ordered AlAs0.75Sb0.25 [Cm, #8]
functional: GFN1-xTB (tight binding)
lowest q = 0 optical phonon frequency ν_opt (minus sign if imaginary): -27.61 cm^-1

2H-MoTe2 [P6_3/mmc, #194], ε_biax = +2% in the (0001) plane
functional: DFT-LDA
lowest q = 0 optical phonon frequency ν_opt (minus sign if imaginary): 28.28 cm^-1

LiLaGeP2 [Pmmm, #47]
functional: SevenNet-0 (machine-learned potential)
lowest q = 0 optical phonon frequency ν_opt (minus sign if imaginary): -105.5 cm^-1

GeSn2C2 [R3m, #160]
functional: rev-vdW-DF2
lowest q = 0 optical phonon frequency ν_opt (minus sign if imaginary): 28.80 cm^-1

cubic BaSnO3, under uniaxial strain of +1% in the [111] direction
functional: vdW-DF2
lowest q = 0 optical phonon frequency ν_opt (minus sign if imaginary): 101.1 cm^-1

Cd2SeTe [P-4m2]
functional: DFT (PBE)
lowest q = 0 optical phonon frequency ν_opt (minus sign if imaginary): 41.02 cm^-1

Ca2AsCl [P3m1]
functional: DFT (PBEsol)
lowest q = 0 optical phonon frequency ν_opt (minus sign if imaginary): 88.88 cm^-1
average ε_∞: 5.176

LaNi2BO6 [R32, #155]
functional: MACE-MPA-0 (machine-learned potential)
remark: doubtful: it relaxed to a cell whose proportions differ from the given one's by over 8%
lowest q = 0 optical phonon frequency ν_opt (minus sign if imaginary): -61.02 cm^-1

LiAuCl2 [R-3m]
functional: SevenNet-0 (machine-learned potential)
lowest q = 0 optical phonon frequency ν_opt (minus sign if imaginary): -67.46 cm^-1

TiV2NbO8 [Cmmm, #65]
functional: MACE-MPA-0 (machine-learned potential)
lowest q = 0 optical phonon frequency ν_opt (minus sign if imaginary): -353.4 cm^-1

CdSnS2 [R-3m, #166]
functional: DFT (PBEsol)
lowest q = 0 optical phonon frequency ν_opt (minus sign if imaginary): 71.05 cm^-1

tetragonal perovskite BaTiO3, shear strain of +3.6% between the [110] and [001] directions
functional: DFT (PBEsol)
remark: doubtful: the cells may differ in a second way, such as a distortion that only some of them made, so their differences needn't come from the stated change
lowest q = 0 optical phonon frequency ν_opt (minus sign if imaginary): 161.4 cm^-1
average ε_∞: 5.945
direction-averaged n(0): 2.438
expt.: unstrained BaTiO3 (P4mm): electronic permittivity 5.8 (from n squared); unstrained BaTiO3 (perovskite, P4mm): refractive index 2.4